Computed values

Task: estimate the r²SCAN+rVV10 result for the As_Se defect (next to 3 Mo) in SnMoSe4 (tin molybdenum selenide) (P-6m2) (substituted fraction x = 1/16).
Answer: density of states within about 0.4 eV of the Fermi level 0.274 states/eV per atom

Task: estimate the DFT-LDA result for PbSi5GeC5 (Cm) (remark: doubtful: it includes the strain energy of another functional's geometry).
Answer: energy of mixing from PbSi5Ge6 and PbSi5C6 in the Cm structure 271.2 meV/atom

Q: What does DFT-LDA give for the (010) surface of Cd5Se2Te3 (Cm) (4.6 Å film) (remark: doubtful: it includes the strain energy of another functional's geometry)?
A: The surface energy is 0.3 J/m².

Q: What does MACE-MPA-0 (machine-learned potential) give for the C_N defect (next to 1 Cr and 5 Ti) in Ti3CrN4 (titanium chromium nitride) (P4/mmm) (substituted fraction x = 1/16)?
A: The substitution energy is 1.4 eV.